DFT results

Crystal, Space group, Case, Functional, Remark, Result, measured
Cu2ZnGeTe4, I-42m, "In substituting for Zn, 1 in 4", DFT (r2SCAN), -, a-axis length 6.088 Å; c 12.02 Å; average of the 4 shortest interatomic distances from the doping site 2.826 Å; change in cell volume per atom 2.260 %, -
Hf2S2SeTe, Pm, -, rev-vdW-DF2, -, volume per atom 25 A^3/atom, -
GaBi₂AlO₆, R3, -, DFT (PBEsol), -, a-axis length 5.438 Å; c 13.44 Å; density 8.836 g cm⁻³; ⟨dNN⟩ 1.996 Å; average distance from Bi to its 6 nearest neighbors 2.399 Å; average distance from Ga to its 6 nearest neighbors 1.997 Å, -
1T-SnSSe, -, "2D slab, 2 layers", hybrid DFT (HSE06), -, calculated Eg (direct) 1.917 eV, -
B2 YZn, Pm-3m, -, MS2, -, mean density of states in a window of roughly ±0.4 eV centred on EF 0.859 states/eV per atom, -
PdAuSn₈, C222, -, MACE-MPA-0 (machine-learned potential), -, heat of formation -0.2 eV per atom, -
L10 CoPt(110) slab, -, 9.4 Å film, DFT (PBEsol), -, ⟨dNN⟩ 2.568 Å; film thickness measured between the outermost atomic centers 7.474 Å; min. internuclear distance 2.547 Å, -
ordered AlP₀.₂As₀.₈(100) slab, Imm2, 6.0 Å film, DFT-LDA, doubtful: it includes the strain energy of another functional's geometry, E_surf 1.0 J m⁻², -
TiTaAl2, Pmmm, "(110) surface, 9.3 Å film", DFT (PBEsol), -, electron work function 4.6 eV, -
AuCu3-type YSn3, Pm-3m, "(111) surface, 5.4 Å film", DFT (r2SCAN), -, E_surf 0.6 J m⁻², -
LiSbSe₂, R3̄m, -, PBE0@PBE, -, calculated largest spacing between adjacent energy levels near the Fermi level 1.583 eV; calculated electronic gap between occupied and empty levels 1.583 eV, -
Ti₃Co₂NiSi₃, Amm2, -, MACE-MPA-0 (machine-learned potential), -, heat of formation -0.8 eV per atom, -
NbWS3Se, P3m1, "As substituting for S (site 3 of 3), 16.7% As", PBE+D3(BJ), -, a-axis length 3.259 Å; c 12.12 Å; average of the 3 shortest interatomic distances from the doping site 2.582 Å; change in cell volume per atom 0.190 %, -
VSiC₂(112̄0) slab, P3m1, 7.8 Å film, DFT-LDA, -, VBM depth below vacuum 4.7 eV, -
strontium chloride(010) slab, Pnnm, 16.6 Å film, DFT (PBE), -, electron affinity (EA) 2.4 eV, -
TiNbCo3Al3, R-3m, "Mn substituting for Co, 1 in 12", vdW-DF-C09, -, mean density of states in a window of roughly ±0.4 eV centred on EF 0.756 states/eV per atom; near-EF spin polarization -4.85 %; highest spin magnetic moment among all atomic sites 2.214 Bohr magnetons, -
CdZn₄S₄Te, R3m, -, Stillinger-Weber (force field), -, elastic stiffness constant C44 28.85 GPa, -
Ga2Al2AsP3, Fmm2, -, GFN1-xTB (tight binding), -, volume per atom 22 A^3/atom, -
ordered Mg₀.₅Zn₀.₅O, R3̄m, "substitutional Au on the Zn site, under -1.5% of biaxial strain in the (0001) plane ({111} on the underlying cubic axes), 12.5% Au", DFT (PBEsol), -, calculated largest spacing between adjacent energy levels near the Fermi level 0.289 eV; calculated electronic gap between occupied and empty levels 0.206 eV, Mg0.5Zn0.5O (alloy): band gap 4.5 eV (film)
PtNi3Si4, R3, "Ge substituting for Si (next to 6 Ni, 1 Pt and 6 Si), 6.25% Ge", DFT-LDA, -, mean density of states in a window of roughly ±0.4 eV centred on EF 0.377 states/eV per atom, -
CrTiHfN₃, Imm2, -, DFT (PBE), -, mean density of states in a window of roughly ±0.4 eV centred on EF 0.377 states/eV per atom; near-EF spin polarization -14.07 %; highest spin magnetic moment among all atomic sites 2.071 Bohr magnetons, -
titanium orthosilicate(001) slab, P2₁, 4.8 Å film, DFT (PBEsol), -, electron affinity (EA) 5.3 eV, -
Ta3CN2, Amm2, "(010) surface, 13.7 Å film", DFT (PBEsol), -, electron work function 4.5 eV, -
RbWO3, Pm-3m, -, r2SCAN+rVV10, -, volume per atom 12 A^3/atom, -
AlGa3N4, P-43m, -, DFT (PBEsol), -, density 5.441 g cm⁻³; ⟨dNN⟩ 1.915 Å; a-axis length 4.468 Å; average distance from Ga to its 4 nearest neighbors 1.948 Å; average distance from Al to its 4 nearest neighbors 1.896 Å, -
Y₂Sc₄In₂CN₇, Cm, close pair, DFT (PBE), "doubtful: the moment doesn't fit the electron count, so bands are partly filled on this k-mesh", total spin magnetic moment of the cell 1.113 Bohr magnetons; highest spin magnetic moment among all atomic sites 0.339 Bohr magnetons, -
NbW4, Fmmm, "(010) surface, 6.7 Å film", DFT (PBEsol), -, electron work function 4.9 eV, -
zinc-blende boron arsenide, -, -, revPBE, doubtful: it includes the strain energy of another functional's geometry, heat of formation 0.0 eV per atom, -
Na₂MnCl₄(010) slab, Pbam, 6.0 Å film, DFT (PBE), -, ⟨dNN⟩ 2.559 Å; film thickness measured between the outermost atomic centers 4.406 Å; min. internuclear distance 2.458 Å, -
chalcopyrite copper indium diselenide, -, "substitutional Pb on the In site, 1 in 8", PET-MAD-S 1.6 (machine-learned potential), -, substitutional energy 1.1 eV, -
Ir2Se3, Pbcn, -, DFT (PBEsol), -, heat of formation -0.3 eV per atom, -
Mo₂WVS₈, Pmm2, -, GFN1-xTB (tight binding), doubtful: it relaxed to a cell whose proportions differ from the given one's by over 8%, volume per atom 17 A^3/atom, -